compound & case & method & remark & areal density of contacts from the film's Zr to the electrode's Ru [per nm²] & shortest length of contacts from the film's Zr to the electrode's Ru [Å] & mean length of contacts from the film's Zr to the electrode's Ru [Å] \\
\hline
a shorted capacitor of polar (Pca21) Hf0.5Zr0.5O2 (001) between W(110) electrodes & 8 cation planes thick, ordered alloy, bcc W strained to fit the film, abrupt single-domain model, polarization counted from cubic fluorite, with Ru in place of the metal of the electrode's first plane at its top interface, polarized toward the top interface, at the interface that the polarization points toward & r2SCAN+rVV10 & not checked against measurements; an electrode reconstructed & 15.1 & 2.73 & 3.16 \\